1. L12 NiPt₃: PBEsol (remark: doubtful: the average over energy may be far from the value at the Fermi level itself, and can even change the other way) density of electronic states g(E) within roughly 0.4 eV on either side of the Fermi level 1.448 states/eV per atom
2. CoRhCu₂Al₈ [P422, No. 89]: PBE density of electronic states g(E) within roughly 0.4 eV on either side of the Fermi level 0.451 states/eV per atom
3. Rb [Im3̄m, No. 229], Oᵢ⁰, periodic cell with 32 atoms: WC density of electronic states g(E) within roughly 0.4 eV on either side of the Fermi level 0.586 states/eV per atom
4. HfTaTe₄ [P2/m, No. 10], Bi_Te (next to 2 Hf and 1 Ta), 1 in every 16 substituted: r2SCAN+rVV10 (remark: doubtful: the cells may differ in a second way, such as a distortion that only some of them made, so their differences needn't come from the stated change) density of electronic states g(E) within roughly 0.4 eV on either side of the Fermi level 0.413 states/eV per atom
5. TiNbO₄ [I4̄m2, No. 119]: PBE (remark: doubtful) density of electronic states g(E) within roughly 0.4 eV on either side of the Fermi level 0.511 states/eV per atom, spin polarisation of the electronic states near the Fermi level 53.73 %
6. Ta3Ti2C5 [C2/m], neutral Ta vacancy (site 1 of 2), 30-atom cell: LAK density of electronic states g(E) within roughly 0.4 eV on either side of the Fermi level 0.204 states/eV per atom
7. Li2Ag4ZnGa [P4/mmm]: PBEsol (remark: doubtful: the k-mesh, or the interpolation on it, may be too coarse) density of electronic states g(E) within roughly 0.4 eV on either side of the Fermi level 0.251 states/eV per atom, energy relative to the composition-weighted average of LiAg₂Ga and LiAg₂Zn in their Fm3̄m forms -3.911 meV/atom
8. Ba2GeSi [Amm2], neutral Ba vacancy (next to 8 Ba, 4 Ge and 3 Si), 28-atom cell: PBEsol density of electronic states g(E) within roughly 0.4 eV on either side of the Fermi level 0.439 states/eV per atom
9. TaNbC2 [P-6m2], O substituting for C (next to 3 Nb and 2 Ta), 6.25% O: PBE density of electronic states g(E) within roughly 0.4 eV on either side of the Fermi level 0.431 states/eV per atom
10. Hf₂TiCN₂ [P3m1, No. 156], V_Hf⁰ (next to 6 N), periodic cell with 24 atoms: PBE density of electronic states g(E) within roughly 0.4 eV on either side of the Fermi level 0.199 states/eV per atom
11. TaMoS₂Se₂ [P6̄m2, No. 187], Fe_Ta, 1 in every 4 substituted: r2SCAN+D3(BJ) density of electronic states g(E) within roughly 0.4 eV on either side of the Fermi level 0.242 states/eV per atom
12. WAl5 [P6322]: r2SCAN density of electronic states g(E) within roughly 0.4 eV on either side of the Fermi level 0.167 states/eV per atom